compound & system & method & minimum adsorbate–surface C–Rh distance [Å] & longest C–C bond in the adsorbed species [Å] \\
\hline
tailed-C7 adsorbed on Rh(211) & tailed-C7: a ring of six bare carbon atoms with a seventh on it & rev-vdW-DF2 & 1.96 & 1.51 \\